Simulation summary

DFT (LDA) predicts that HfTaNb (space group Imma, no. 74) has an E_form of 0.07 eV/atom.
DFT-HSE06 predicts that ordered Ge₀.₆₂₅Si₀.₃₇₅ (space group Cm, no. 8) has a theoretical electronic band gap of 1.07 eV.
PET-OMat-S (machine-learned potential) gives HfRhPtMg (space group I4̄m2, no. 119) an average volume per atom of 16.6 Å³ per atom.
r2SCAN+rVV10 predicts that Rh4S3OCl4 (space group P3m1) (remark: doubtful) has an electron effective mass of 1.74 m_0.